Calculated properties

reaction MoO(acac)2* → MoO(acac)* + acac* on Mo(321), acac: acetylacetonate | rev-vdW-DF2 (remark: this method puts whole depositions too far uphill) | reaction energy for separately adsorbed reactants and products: -1.36 eV
CH3CH2CH2(ads) → CH3CHCH2(ads) + H(ads) on Si-terminated NiSi2(111) | RPBE//rev-vdW-DF2 (remark: not checked against measurements) | reaction energy for separately adsorbed reactants and products: 0.72 eV
the reaction AlH3F* + TiF3* → TiHF3* + AlH2F* on Al-terminated γ-TiAl(110) | rev-vdW-DF2 (remark: this method puts whole depositions too far uphill; a bond is so stretched that an adsorbate may be little more than its pieces) | reaction energy for separately adsorbed reactants and products: -0.26 eV
non-crystalline Si3N4 with 4.3 surface NH2 and 4.3 surface NH per square nanometer, reaction N-H* + Ru(EtCp)2 → N-Ru(EtCp)* + EtCpH (Ru(EtCp)2 = bis(ethylcyclopentadienyl)ruthenium) at a full inhibitor layer of acetic acid (bound by AcOH + NH2* → C2H3O2* + NH3; 4.3 per nm²), less one molecule per cell,, simulation cell cross-section 1.16 nm² | ωB97M-V//r2SCAN+rVV10 (remark: not checked against measurements; its edge-sharing tetrahedra may be unusually reactive; one patch of a glass that a learned potential made; the separated products may be too high; the slab has a lower form) | reaction energy between isolated reactants and isolated products: 2.79 eV
amorphous HfO2 with 6.7 OH per nm², reaction O-[C3H9Si]* + Hf(MeCp)2Me2 → O-Hf(MeCp)2Me* + [C3H9Si]Me (Hf(MeCp)2Me2 = dimethylbis(methylcyclopentadienyl)hafnium) at a full inhibitor layer of (dimethylamino)trimethylsilane (bound by SiMe3(NMe2) + H* → SiC3H9* + C2H7N; 2.5 per nm²), less one molecule per cell,, 1.19 nm² cell | r2SCAN+rVV10 (remark: not checked against measurements; one patch of a glass that a learned potential made) | ΔE_rxn (separated reactants → adsorbed products): 0.04 eV | reaction energy between isolated reactants and isolated products: -1.05 eV
OH-terminated amorphous TiO2 (4.1 OH nm⁻²), reaction butanal → C4H7O* + H* (as an enolate), simulation cell cross-section 1.46 nm² | HSE06-D3(BJ)//r2SCAN+rVV10 (remark: not checked against measurements; one patch of a glass that a learned potential made) | reaction energy from the separated reactants to the adsorbed products, with the surface annealed: -0.61 eV
porous organosilicate glass (SiCOH) with a CH3:Si ratio of 2:3 (Si27C18O45H54 model), reaction Si-O + HF → Si-F + H-O of one molecule with one Si-O bond, for one 1.62 Å Si–O bond selected for low transition-state energy, attacked Si coordinated by 3 O and 1 C, leaving O by 2 Si, Si–O–Si angle 136° | r2SCAN on r2SCAN+rVV10 geometries (remark: the same calculation in r2SCAN+rVV10 missed its lab check on reaction energies; the glass is a bond-switching model) | reaction energy ΔE referenced to the isolated molecule and the bare glass, negative if favorable: -0.13 eV
reaction of adsorbed SiH4 with adsorbed Cl to give adsorbed SiH3 and adsorbed HCl on Rh(111) pre-covered with 4.0 Cl atoms per nm², cell cross-section 1.01 nm^2 | r2SCAN+rVV10//rev-vdW-DF2 (remark: not checked against measurements; an adsorbed state may be short-lived; it may split as it lands; the slab's lower magnetic state isn't used) | reaction energy for separately adsorbed reactants and products: -1.01 eV